HNMe2 adsorbed on W(110), with half a layer of O in threefold hollows (2×1), molecularly adsorbed at 0.88 per nm²
functional: r²SCAN+rVV10
closest bonding distance of adsorbate N to surface W: 2.36 Å
largest Δr(C–N) upon adsorption: 0.029 Å